Formula; Space group; Theory; Result
La2SeCl2; R-3m; r2SCAN+rVV10; "NN La–Cl separation 2.95 angstrom; NN La–Se separation 2.97 angstrom"
Hf-Ti-In compound Hf3Ti2In; Cmmm; r2SCAN; "NN Hf–Ti separation 2.93 angstrom; NN Hf–In separation 3.01 angstrom"
Y2Au5Ga3; Cmc21; r2SCAN; "NN Au–Ga separation 2.55 angstrom; NN Y–Au separation 3.04 angstrom; NN Y–Ga separation 3.05 angstrom"
Li4Sr3Ge2N6; C2/m; r2SCAN; "NN Ge–N separation 1.83 angstrom; NN Li–N separation 1.98 angstrom; NN Sr–N separation 2.62 angstrom"